ZrVS3Se in Pm, +1.5% uniaxial strain along [010] by rVV10 -> a-axis lattice constant 5.848 Å, cell length b 3.580 Å, lattice parameter c 6.123 Å, crystal density 4.111 g cm⁻³, avg. NN distance rNN 2.472 Å, smallest first-neighbour distance of vanadium 2.430 Å
TaFeGa5 in P4/mmm, -2.25% biaxial strain in the (001) plane by r2SCAN -> a-axis lattice constant 3.947 Å, lattice parameter c 6.652 Å, crystal density 9.380 g cm⁻³, avg. NN distance rNN 2.492 Å, smallest first-neighbour distance of tantalum 2.791 Å, maximum distance from Ta to its first-shell neighbors 2.817 Å
CS14 in R-3m, pressure: 0.5 GPa by HSE06+D3 -> a-axis lattice constant 10.82 Å, lattice parameter c 11.54 Å, crystal density 1.962 g cm⁻³, avg. NN distance rNN 1.937 Å, smallest first-neighbour distance of carbon 1.542 Å, maximum distance from C to its first-shell neighbors 1.542 Å; vs experiment: CS14 (rhombohedral, R-3m) at ambient pressure: a = 10.668, c = 11.551 Å (single crystal, X-ray diffraction)
Ca3ScAu4 in P4/mmm, -3% biaxial strain in the (001) plane by r2SCAN -> a-axis lattice constant 3.420 Å, lattice parameter c 14.90 Å, crystal density 9.078 g cm⁻³, avg. NN distance rNN 3.010 Å, smallest first-neighbour distance of gold 2.877 Å, maximum distance from Au to its first-shell neighbors 3.168 Å
FeNi6Zn intermetallic in P4/mmm by PBEsol -> a-axis lattice constant 3.507 Å, lattice parameter c 6.973 Å, crystal density 9.167 g cm⁻³, avg. NN distance rNN 2.454 Å
Ag2CdSiSe3Te in Cm, pressure: 0.5 GPa by HSE06 -> a-axis lattice constant 8.477 Å, cell length b 8.314 Å, lattice parameter c 7.396 Å, crystal density 5.546 g cm⁻³, avg. NN distance rNN 2.453 Å, smallest first-neighbour distance of tellurium 2.512 Å
C7H8O in P21 by rVV10 -> a-axis lattice constant 5.676 Å, cell length b 4.711 Å, lattice parameter c 10.71 Å, crystal density 1.256 g cm⁻³, avg. NN distance rNN 1.100 Å, angle between the a and c axes of the conventional cell 92.81 deg
thallium copper selenide (TlCu3Se2) in C2/m, biaxially strained by +1.5% in the (001) plane by HSE06 -> a-axis lattice constant 15.47 Å, cell length b 4.068 Å, lattice parameter c 8.446 Å, crystal density 7.457 g cm⁻³, avg. NN distance rNN 2.574 Å, smallest first-neighbour distance of selenium 2.393 Å
scandium nickel tantalum oxide (ScNi2TaO6) in R3 by PBEsol -> a-axis lattice constant 5.076 Å, lattice parameter c 14.18 Å, crystal density 6.915 g cm⁻³, avg. NN distance rNN 1.984 Å
copper gallium telluride (CuGa2Te4) in Fmm2 by r2SCAN -> a-axis lattice constant 8.153 Å, cell length b 8.153 Å, lattice parameter c 12.39 Å, crystal density 5.753 g cm⁻³, avg. NN distance rNN 2.592 Å
Cu2AuSn in P4/mmm by PBEsol -> a-axis lattice constant 4.046 Å, lattice parameter c 3.764 Å, crystal density 11.93 g cm⁻³, avg. NN distance rNN 2.763 Å
Zr2Ta3NbN2 in P4mm, +0.8% biaxial strain in the (001) plane by r2SCAN -> a-axis lattice constant 3.348 Å, lattice parameter c 11.08 Å, crystal density 11.32 g cm⁻³, avg. NN distance rNN 2.299 Å, smallest first-neighbour distance of niobium 2.808 Å, maximum distance from Nb to its first-shell neighbors 2.883 Å
cesium sodium telluride (Cs3NaTe4) in Immm by HSE06 -> a-axis lattice constant 5.886 Å, cell length b 6.561 Å, lattice parameter c 20.61 Å, crystal density 3.889 g cm⁻³, avg. NN distance rNN 3.261 Å
Cd2HgMg2S4Se in Imm2 by r2SCAN -> a-axis lattice constant 3.846 Å, cell length b 5.399 Å, lattice parameter c 19.39 Å, crystal density 5.619 g cm⁻³, avg. NN distance rNN 2.660 Å
AlB2N3 in Cm, at 1.5 GPa by r2SCAN+rVV10 -> a-axis lattice constant 12.76 Å, cell length b 2.624 Å, lattice parameter c 7.362 Å, crystal density 2.800 g cm⁻³, avg. NN distance rNN 1.503 Å, smallest first-neighbour distance of aluminum 1.757 Å
δ′-NbN by r2SCAN -> a-axis lattice constant 2.970 Å, lattice parameter c 5.581 Å, crystal density 8.330 g cm⁻³, avg. NN distance rNN 2.211 Å, smallest first-neighbour distance of nitrogen 2.211 Å, maximum distance from N to its first-shell neighbors 2.211 Å; vs experiment: a = 2.968, c = 5.549 Å (δ', anti-NiAs type, 298 K); NbN (phase not stated): density 8.4 g/cm³ (298 K)
petzite Ag3AuTe2 by r2SCAN -> a-axis lattice constant 10.46 Å, crystal density 8.998 g cm⁻³, avg. NN distance rNN 2.794 Å; vs experiment: a = 10.38 Å (petzite, cubic, 298 K), density 9.214 g/cm³ (petzite, 298 K, X-ray density)
Cd5ZnSSe5 in P3m1, biaxially strained by -2% in the (0001) plane by HSE06 -> a-axis lattice constant 4.173 Å, lattice parameter c 21.34 Å, crystal density 5.440 g cm⁻³, avg. NN distance rNN 2.576 Å, smallest first-neighbour distance of sulfur 2.491 Å, maximum distance from S to its first-shell neighbors 2.543 Å
Hg4Zn4SeSTe6 in P1, biaxially strained by +1.2% in the (001) plane by r2SCAN -> a-axis lattice constant 8.539 Å, cell length b 8.546 Å, lattice parameter c 8.707 Å, crystal density 6.633 g cm⁻³, avg. NN distance rNN 2.596 Å, smallest first-neighbour distance of selenium 2.480 Å
hafnium tantalum carbide (HfTa2C) in Cmmm by r2SCAN -> a-axis lattice constant 4.793 Å, cell length b 8.667 Å, lattice parameter c 3.085 Å, crystal density 14.31 g cm⁻³, avg. NN distance rNN 2.205 Å, smallest first-neighbour distance of tantalum 2.141 Å
tungsten molybdenum selenide (WMo2Se6) in P-6m2, biaxially strained by -3% in the (0001) plane by HSE06+D3 -> a-axis lattice constant 3.166 Å, lattice parameter c 20.48 Å, crystal density 7.937 g cm⁻³, avg. NN distance rNN 2.491 Å, smallest first-neighbour distance of tungsten 2.497 Å, maximum distance from W to its first-shell neighbors 2.497 Å
Nb4ZnC2As in P-6m2, biaxially strained by -1.5% in the (0001) plane by r2SCAN -> a-axis lattice constant 3.202 Å, lattice parameter c 12.82 Å, crystal density 7.820 g cm⁻³, avg. NN distance rNN 2.324 Å, smallest first-neighbour distance of niobium 2.165 Å, maximum distance from Nb to its first-shell neighbors 2.223 Å
cesium rubidium iron fluoride (Cs2RbFeF6) in I4/m, spin polarization neglected by PBEsol -> a-axis lattice constant 6.367 Å, lattice parameter c 9.003 Å, crystal density 4.742 g cm⁻³, avg. NN distance rNN 2.209 Å
MgMnRu2 intermetallic in R-3m by PBEsol -> a-axis lattice constant 4.230 Å, lattice parameter c 10.33 Å, crystal density 8.760 g cm⁻³, avg. NN distance rNN 2.579 Å